{"formula": "monoclinic HfO2 (P21/c) alloyed with Lu and Ta at 6.25% and 6.25% of the metal sites, respectively", "case": "cell and ions relaxed to zero stress, single Hf28Lu2Ta2O64 SQS cell", "xc": "r2SCAN+rVV10", "mean Bader charge on Lu atoms [e]": 2.21, "mean Bader charge on Hf atoms [e]": 2.72, "mean Bader charge on Ta atoms [e]": 3.04, "mean Bader charge on O atoms [e]": -1.36}
{"formula": "P42/nmc tetragonal Hf0.5Zr0.5O2, Lu on 6.25% of cation sites, compensating O vacancies on 1.56% of O sites", "case": "lattice-matched to the polar phase's (111) plane under +2% biaxial strain, own minimum-energy orientation, cation disorder from a single Hf15Zr15Lu2O63 SQS", "xc": "r2SCAN+rVV10", "remark": "the tetragonal cell is distorted, and is tetragonal only on average", "mean Bader charge on Lu atoms [e]": 2.23, "mean Bader charge on Hf atoms [e]": 2.73, "mean Bader charge on Zr atoms [e]": 2.69, "mean Bader charge on O atoms [e]": -1.36}
{"formula": "lutetium- and tantalum-codoped HfO2, space group Pbcn (No. 60), cation-site fractions 3.12% Lu and 3.12% Ta", "case": "cell and ions relaxed to zero stress, single Hf30LuTaO64 SQS cell", "xc": "r2SCAN+rVV10", "mean Bader charge on Lu atoms [e]": 2.23, "mean Bader charge on Hf atoms [e]": 2.74, "mean Bader charge on Ta atoms [e]": 3.06, "mean Bader charge on O atoms [e]": -1.37}
{"formula": "polar orthorhombic (Pca21) Hf0.5Zr0.5O2 with Lu on 6.25% of the cation sites and compensating vacancies on 1.56% of the O sites", "case": "stress-free, one quasi-random Hf15Zr15Lu2O63 cell", "xc": "r2SCAN+rVV10", "mean Bader charge on Lu atoms [e]": 2.21, "mean Bader charge on Hf atoms [e]": 2.73, "mean Bader charge on Zr atoms [e]": 2.69, "mean Bader charge on O atoms [e]": -1.36}
{"formula": "antipolar orthorhombic Pbca ZrO2 with cation fractions of 3.12% lutetium and 3.12% tantalum", "case": "cell and ions relaxed to zero stress, single Zr30LuTaO64 SQS cell", "xc": "r2SCAN+rVV10", "mean Bader charge on Lu atoms [e]": 2.22, "mean Bader charge on Zr atoms [e]": 2.69, "mean Bader charge on Ta atoms [e]": 3.04, "mean Bader charge on O atoms [e]": -1.34}
{"formula": "polar orthorhombic (Pca21) HfO2 with Lu on 6.25% of the cation sites and Nb on 6.25% of the cation sites", "case": "stress-free, one quasi-random Hf28Lu2Nb2O64 cell", "xc": "r2SCAN+rVV10", "mean Bader charge on Lu atoms [e]": 2.22, "mean Bader charge on Hf atoms [e]": 2.73, "mean Bader charge on Nb atoms [e]": 2.88, "mean Bader charge on O atoms [e]": -1.35}
{"formula": "Lu+Ta co-substituted HfO2 with the tetragonal P42/nmc structure (cation-site fractions: 12.5% Lu, 12.5% Ta)", "case": "cell and ions relaxed to zero stress, single Hf24Lu4Ta4O64 SQS cell", "xc": "r2SCAN+rVV10", "mean Bader charge on Lu atoms [e]": 2.24, "mean Bader charge on Hf atoms [e]": 2.74, "mean Bader charge on Ta atoms [e]": 3.01, "mean Bader charge on O atoms [e]": -1.36}
{"formula": "monoclinic (P21/c) Hf0.5Zr0.5O2 with Lu on 12.5% of the cation sites and compensating vacancies on 3.12% of the O sites", "case": "stress-free, one quasi-random Hf14Zr14Lu4O62 cell", "xc": "r2SCAN+rVV10", "mean Bader charge on Lu atoms [e]": 2.21, "mean Bader charge on Hf atoms [e]": 2.71, "mean Bader charge on Zr atoms [e]": 2.67, "mean Bader charge on O atoms [e]": -1.36}
{"formula": "Lu-doped antipolar orthorhombic Pbca HfO2 with 12.5% Lu on the cation sites and 3.12% charge-compensating O vacancies on the O sites", "case": "cell and ions relaxed to zero stress, single Hf28Lu4O62 SQS cell", "xc": "r2SCAN+rVV10", "mean Bader charge on Lu atoms [e]": 2.22, "mean Bader charge on Hf atoms [e]": 2.72, "mean Bader charge on O atoms [e]": -1.37}
{"formula": "monoclinic P21/c HfO2 with 6.25% cation-site Lu doping and 1.56% of O sites vacant for charge compensation", "case": "lattice-matched to the polar phase's (001) plane under 0% biaxial strain, own minimum-energy orientation, cation disorder from a single Hf30Lu2O63 SQS", "xc": "r2SCAN+rVV10", "mean Bader charge on Lu atoms [e]": 2.19, "mean Bader charge on Hf atoms [e]": 2.72, "mean Bader charge on O atoms [e]": -1.36}
{"formula": "polar Pca2₁ phase of ZrO2 with 12.5 cat.% Lu and 12.5 cat.% Nb", "case": "cell and ions relaxed to zero stress, single Zr24Lu4Nb4O64 SQS cell", "xc": "r2SCAN+rVV10", "mean Bader charge on Lu atoms [e]": 2.22, "mean Bader charge on Zr atoms [e]": 2.69, "mean Bader charge on Nb atoms [e]": 2.87, "mean Bader charge on O atoms [e]": -1.33}
{"formula": "monoclinic P21/c ZrO2 with 12.5% cation-site Lu doping and 3.12% of O sites vacant for charge compensation", "case": "cell and ions relaxed to zero stress, single Zr28Lu4O62 SQS cell", "xc": "r2SCAN+rVV10", "mean Bader charge on Lu atoms [e]": 2.21, "mean Bader charge on Zr atoms [e]": 2.67, "mean Bader charge on O atoms [e]": -1.35}
{"formula": "lutetium- and niobium-codoped HfO2, space group Pbcn (No. 60), cation-site fractions 12.5% Lu and 12.5% Nb", "case": "cell and ions relaxed to zero stress, single Hf24Lu4Nb4O64 SQS cell", "xc": "r2SCAN+rVV10", "mean Bader charge on Lu atoms [e]": 2.23, "mean Bader charge on Hf atoms [e]": 2.74, "mean Bader charge on Nb atoms [e]": 2.90, "mean Bader charge on O atoms [e]": -1.35}
{"formula": "tetragonal (P42/nmc) ZrO2 with Lu on 12.5% of the cation sites and Ta on 12.5% of the cation sites", "case": "stress-free, one quasi-random Zr24Lu4Ta4O64 cell", "xc": "r2SCAN+rVV10", "mean Bader charge on Lu atoms [e]": 2.24, "mean Bader charge on Zr atoms [e]": 2.70, "mean Bader charge on Ta atoms [e]": 3.00, "mean Bader charge on O atoms [e]": -1.34}